First-principles data

At the DFT-LDA level, Ir2In3 (space group P-3m1) (remark: without LO-TO splitting) shows a highest Γ-point phonon frequency of 214 cm⁻¹.